Calculated properties

compound	symmetry	system	method	remark	result	experimental value
TiPt2S2Se4	Cm	-	HSE06+D3(BJ)	-	calculated smallest direct gap 1.122 eV	-
Ga2SiSe	I-42d	+1% biaxial strain in the (100) plane, other dimensions held	DFT-HSE06	-	calculated smallest direct gap 1.690 eV	-
MgP2	No. 33	on the lattice of HgP2	DSH	-	calculated smallest direct gap 2.565 eV	-
BeSSe5Zn5	No. 6	-	DD-r2SCANH	-	calculated smallest direct gap 3.202 eV	-
silver indium telluride (AgInTe2)	No. 122	+0.75% uniaxial strain along [110]	DFT-HSE06	-	calculated smallest direct gap 0.972 eV; strain energy Es 0.236 meV atom⁻¹; σ_uniaxial (tensile > 0) 0.298 GPa	unstrained AgInTe2 (I-42d): smallest direct gap = 1.12 eV (300 K, absorption)
zinc silicon nitride (ZnSiN2)	No. 160	at 3 GPa	DFT-HSE06	-	calculated smallest direct gap 2.108 eV	-
Ti2N2O	C2/m	on the lattice of Hf2N2O	DFT-r2SCAN	-	calculated smallest direct gap 1.762 eV	-
Cd4SnGeO8	C2/m	+0.5% biaxial strain in the (010) plane	DFT-r2SCAN	-	calculated smallest direct gap 0.840 eV	-
Mg4Se3Te	Cm	-1% uniaxial strain along [010]	r2SCANh+SOC	-	calculated smallest direct gap 2.981 eV	-
ordered Zn0.2Cd0.8S0.2Se0.8	No. 44	+3% shear strain between [100] and [010]	DD-RSH-CAM	-	calculated smallest direct gap 1.730 eV	-
AsCuO4Pb	No. 2	+0.75% biaxial strain in the (001) plane	DFT-HSE06	doubtful: a label or description may not fit the structure that was computed	calculated smallest direct gap 3.406 eV	-
Be3S3TeZn	No. 160	-	HISS	-	calculated smallest direct gap 2.834 eV; hole eff. mass (directional harmonic avg.) 0.396 m_0	-
Ca2Se3Sr	No. 164	-	DFT (LDA)	-	calculated smallest direct gap 2.733 eV	-
AlBi2FO4	No. 12	-	B1WC	-	calculated smallest direct gap 4.263 eV	-
ordered Ge0.5Si0.5O2	No. 65	-	WC	-	calculated smallest direct gap 2.886 eV	-
Ga2AlP3	I-4m2	at 6 GPa	DFT-HSE06	-	calculated smallest direct gap 2.470 eV	-